Computed values

hexagonal Nb5N6 [P6_3/mcm], isolated Rh solute atom
functional: r²SCAN
remark: it replaces Nb; with a chemical potential of -1.92 eV for the replaced atom
solution energy E_sol (elemental solute reference): 1.66 eV

orthorhombic CeRhAl [Pnma], isolated Sn solute atom
functional: r²SCAN
remark: it replaces Al; with a chemical potential of -1.05 eV for the replaced atom
solution energy E_sol (elemental solute reference): -1.26 eV

dhcp lanthanum metal [P6_3/mmc], isolated Sr solute atom
functional: r²SCAN
remark: it replaces La
solution energy E_sol (elemental solute reference): 0.46 eV
enthalpy of dissolution per solute atom at saturation: 0.46 eV
solute relaxation volume: 13.6 Å³ per solute atom

In [I4/mmm], dilute As solute
functional: r²SCAN
remark: it replaces In
solution energy E_sol (elemental solute reference): 0.44 eV
enthalpy of dissolution per solute atom at saturation: 1.22 eV
solute relaxation volume: -3.2 Å³ per solute atom